Calculated properties

hybrid DFT (HSE06) predicts that cubic AlAu2 [Fm-3m] has a mean atomic volume of 18.4 Å3/atom.
HISS gives tetragonal AsCuIn2Se2 [I-4m2] a mean atomic volume of 25.6 Å3/atom.
rVV10 gives trigonal Ge3S4Te2 [P3m1] a bulk modulus B_0 of 38 GPa.
r2SCAN+D3(BJ) gives monoclinic S4SnTe [C2/m] (remark: without LO-TO splitting) an ω_max(Γ) of 329 1/cm.